Calculated properties

r2SCAN run on AuHf2N in P6_3/mmc, no. 194, Ag_Au defect, sublattice concentration 1/8 finished: unit-cell parameter a = 3.243 angstrom, c = 13.94 angstrom, average distance from the dopant site to its 12 nearest neighbors = 3.088 angstrom, relative variation of the volume per atom = 0.092 %
PBEsol run on SrSiAs2O8, (100)-oriented slab, with a thickness of about 12 Å, orientation given in the ordered crystal's own axes finished: unit-cell parameter a = 5.220 angstrom, b = 7.300 angstrom, mean nearest-neighbour distance = 1.770 angstrom, vertical height h between the lowest and highest atoms = 11.16 angstrom